compound & symmetry & system & functional & remark & result \\
\hline
Zn₂TlI₅ & No. 5 & - & DFT-LDA & - & computed smallest direct gap 2.975 eV \\
ZnBeGe₂N₄ & No. 121 & - & PET-OMAD-S (machine-learned potential) & - & volume 10.1 Å³ per atom \\
Co₂Lu₂O₃Se₂ & No. 139 & - & TM & not the ground state & computed band gap 0.00 eV \\
AlLaP₂O₆ & No. 166 & at 10 GPa & LC-ωPBE & - & computed band gap 9.69 eV \\